DFT results

Crystal	Space group	System	Theory	Elastic strain energy [meV atom⁻¹]	avg. in-plane stress (+ = tension) [GPa]
Na6PBi	R-3m	+3.6% biaxial strain in the (0001) plane	SevenNet-0 (machine-learned potential)	9.283	1.538